Q: What does r2SCAN+rVV10 give for the etch step H2O2(g) → H2O (near the surface, with no covalent bond to it) + O (on the site's own Si and its neighbour Si), with the surface's Si-Si (the named bond) parted (the first reaction of H2O2 near the Si-Si dimer bond of (*O)(*Si)(*SiH)SiH; O inserted in one of its back bonds) on mono-H-terminated Si(100)-(2×1) (one H bonded to each dimer atom) (1.18 nm² slab cell) (remark: not checked against measurements)?
A: The adsorption energy E$_{ads}$ prior to reaction, with negative values for exothermic adsorption is -0.37 eV and the reaction energy from the separated reactants to the product is -5.82 eV.

Task: estimate the r2SCAN+rVV10 result for the etch step (*Si)2SiF2 + HF(g) → (*Si)SiF3 + *SiH (HF breaking the Si-Si back bond; once the site has reacted with 1 HF) on H-terminated Si$_{0.5}$Ge$_{0.5}$(100)-(2×1) with one H per dimer atom (Si site with initial bond lengths Si–F 1.60 and 1.61 Å, Si–Si 2.34 and 2.35 Å, cleavage of the 2.35 Å bond, 1.22 nm² surface cell) (remark: not checked against measurements; one random arrangement of the alloy).
Answer: adsorption energy ΔE$_{ads}$ of the unreacted species (more negative = more strongly bound) -0.32 eV and reaction energy from separated reactants to product -1.30 eV